First-principles data

formula; space group; theory; bulk modulus [GPa]
Ca2As2O7; C2/c; r²SCAN; 82
CsTe4; P21/c; r2SCAN+rVV10; 18
Ni15Ir8B6; Fm-3m, No. 225; r²SCAN; 262
Ca5Zn3Ge4O16; P-1, No. 2; r²SCAN; 105
Ta4AuC2; P6_3/mmc, No. 194; PBEsol; 253
Li2MoO4 (lithium molybdate); Fd-3m, No. 227; r²SCAN; 73
CsIr10Zn4Al4As2; P4/mmm, No. 123; r²SCAN; 103
Li5AlF8; P6_3mc, No. 186; r²SCAN; 66
Mn3Ga; I4/mmm; r²SCAN; 76
RbSc4Zr3N8; P6_3/mmc, No. 194; r²SCAN; 179
K2HgGeSe4; I-42m, No. 121; r2SCAN+rVV10; 27
Ba3In2WO9; P-3m1, No. 164; r²SCAN; 142